Crystal & Space group & Theory & Result \\
\hline
Ce1 Na1 S1 Te1 & R3m & r2SCAN+rVV10 & computed least direct gap 0.95 eV; computed band gap with spin-orbit coupling 0.88 eV \\
Ga9 Hf2 Sc1 & P4/mmm & r2SCAN meta-GGA & mean Bader charge (Sc) 1.40 e; mean Bader charge (Hf) 1.31 e; mean Bader charge (Ga) -0.45 e \\